r2SCAN+rVV10 run on AgIn2I3 (101) (Pnma, No. 62) finished: γ_surf = 0.21 J/m²
r²SCAN run on Ba7Sr8TaO4(O2)14 (P1), (11-1) surface (remark: may be polar) finished: γ_surf = 0.38 J/m²
r²SCAN run on Sc4AgZn3 (R-3m), (11-20) surface finished: γ_surf = 1.39 J/m²
r2SCAN+rVV10 run on chalcopyrite MgSnAs2 (I-42d), (110) surface finished: γ_surf = 0.77 J/m²